Computed values

Within r²SCAN-D4//ωB97X-D3(BJ), the gas-phase dissociative ionization e⁻ + InEt(hmds) → In(hmds) + C2H5⁺ + 2 e⁻ (hmds: bis(trimethylsilyl)amido) (remark: not checked against measurements) is found to have a thermodynamic threshold (T = 0 K) of 8.78 eV. Within ωB97M-V//ωB97X-D3(BJ), the gas-phase ion-pair formation e⁻ + BH2Br → BH2⁺ + Br⁻ + e⁻ (remark: not checked against measurements) is found to have a thermodynamic threshold (T = 0 K) of 9.47 eV.